Ir_{Si} in low quartz (SiO2) was studied in DFT (r2SCAN) (remark: the spin is unsure), where its local moment on the Ir atom (charge +2, in its PAW sphere) equals 0.47 μB, its local moment on the Ir atom (charge 0, in its PAW sphere) equals 1.83 μB, its local moment on the Ir atom (charge -1, in its PAW sphere) equals 1.38 μB, its local moment on the Ir atom (charge -2, in its PAW sphere) equals 0.76 μB and its local moment on the Ir atom (charge -4, in its PAW sphere) equals 0.78 μB.